rVV10 run on InBP2 [P-3m1, trigonal] finished: enthalpy of formation = 0.28 eV atom⁻¹
r2SCAN run on HgSn4S5 [I4/mmm, tetragonal] (remark: doubtful: it includes the strain energy of another functional's geometry) finished: enthalpy of formation = -0.33 eV atom⁻¹
PBE run on Sm2Ni9Zn3 [C222] finished: enthalpy of formation = -0.25 eV atom⁻¹
revTPSS run on RuNi [P3m1, trigonal] (remark: doubtful: it includes the strain energy of another functional's geometry) finished: enthalpy of formation = 0.18 eV atom⁻¹